1. Cd3SSe2 (Cc, #9): PBEsol E_f -0.58 eV atom⁻¹
2. ordered TaW0.5Mo0.5 (P4/mmm, #123): WC (remark: doubtful: it includes the strain energy of another functional's geometry) E_f -0.15 eV atom⁻¹